| compound | case | theory | remark | result |
|---|---|---|---|---|
| peroxide defect formed by hole self-trapping (charge state +2) in amorphous In-Ga-Zn-O (In:Ga:Zn = 4:2:3) | EF at the conduction band minimum, pristine-film reference, on atoms within a few Å of an O site with states at the VBM (original first shell: 1 Zn at 1.90 Å, 2 In at 2.04 and 2.17 Å) | r2SCAN | a learned potential made the glass; not checked against measurements, and a related check on crystals missed; one site in one model | defect formation energy, q = +2 1.91 eV |
| N–Cu pair (neutral atoms, isolated) | ΔE = E_pair − ΣE_atom, lowest electronic state identified | scalar-relativistic LDA | not checked against measurements | interaction energy ΔE_int at 0.9 Å 38.32 eV; interaction energy ΔE_int at 1 Å 21.55 eV; interaction energy ΔE_int at 1.1 Å 11.05 eV; interaction energy ΔE_int at 1.2 Å 4.573 eV; interaction energy ΔE_int at 1.3 Å 0.706 eV; interaction energy ΔE_int at 1.4 Å -1.483 eV |
| tetragonal P42/nmc ZrO2 co-doped with Nb on 3.12% of cation sites and N on 1.56% of anion sites | fully relaxed, single Zr31NbO63N SQS | r²SCAN+rVV10 | - | mean Born charge of niobium 5.81 e; mean Born charge of zirconium 5.47 e; mean Born charge of oxygen -2.73 e; mean Born charge of nitrogen -3.16 e |
| OH-terminated amorphous HfO2 (6.7 OH nm⁻²) | H2 adsorbed on a full inhibitor layer of butanethiol (bound by BuSH + OH* → C4H9S* + H2O; 3.3 per nm²), 1.19 nm² surface unit cell | optB88-vdW//r²SCAN+rVV10 | r2SCAN+rVV10 missed its lab check on layers' densities and losses; one patch of a glass that a learned potential made | energy change on adsorption of the intact molecule (negative if bound) -0.04 eV |